DFT results

We ran r2SCAN with HSE06 band edges on the Ta/In2AsP(110) interface (remark: this method failed a lab check: a barrier's change between two contacts on one III–V crystal; this method failed a lab check: a barrier's change between two nitrides or other such compounds on Si or Ge) and found that its Schottky barrier to the conduction band is 0.13 eV and its Schottky barrier to the valence band is 0.62 eV.

We ran r2SCAN with HSE06 band edges on the V3Sb/3C-SiC(001) interface (remark: this method failed its lab check) and found that its Schottky barrier to the conduction band is 0.48 eV and its Schottky barrier to the valence band is 1.74 eV.

We ran DFT-r2SCAN on TiN(001)/In0.5Ga0.5As(001) interface with interstitial H (impurity sheet density 1.44×10¹⁴ cm⁻²) (remark: the Fermi level reaches a band edge; an idealized interface; this method failed its lab check on Si and Ge) and found that its electron SBH is 0.02 eV and its Schottky barrier height to p-type material, φBp is 0.27 eV.

We ran r2SCAN with HSE06 band edges on the Sn/ZnO(000-1) interface (remark: this method failed its lab check) and found that its Schottky barrier to the conduction band is -0.10 eV and its Schottky barrier to the valence band is 2.60 eV.

When the NiSb2(101) (Pnnm)/NaF(100) (Fm-3m) interface is calculated with r2SCAN+rVV10 with HSE06 band edges (remark: this method failed a lab check: a barrier's change between two metals on one substrate), the Schottky barrier to the conduction band is 4.67 eV and the Schottky barrier to the valence band is 4.17 eV.

We ran r2SCAN+rVV10 with HSE06 band edges on Co(0001) on Ga2O3(100) (β-gallia type) and found that its Schottky barrier to the conduction band is 0.62 eV.

We ran r2SCAN+rVV10 with HSE06 band edges on the TiC(100) (Fm-3m)/InAs(100) (F-43m) interface (remark: this method failed a lab check: a barrier's change between two metals on one substrate) and found that its Schottky barrier to the conduction band is -0.57 eV and its Schottky barrier to the valence band is 0.86 eV.

When the a-Ga0.7Mg0.3O1.16N0.13/Si interface is calculated with r2SCAN with hybrid band edges (remark: a learned potential made the glass; this method failed its lab check), the electron barrier height is -0.106 eV and the hole barrier height is 3.561 eV.